First-principles data

We ran CCSD(T)//ωB97X-D3(BJ) on the gas-phase ion-pair formation e⁻ + TeCl4 → TeCl3⁺ + Cl⁻ + e⁻ (remark: not checked against measurements) and found that its minimum energy thermochemically required for the reaction at 0 K is 6.69 eV. When F⁻ production by DEA to gas-phase CF3CHF with CF3CH as the neutral fragment (parent molecule: 1,2,2,2-tetrafluoroethyl radical) is calculated with CCSD(T)//ωB97X-D3(BJ) (remark: not checked against measurements), the minimum energy thermochemically required for the reaction at 0 K is 1.78 eV.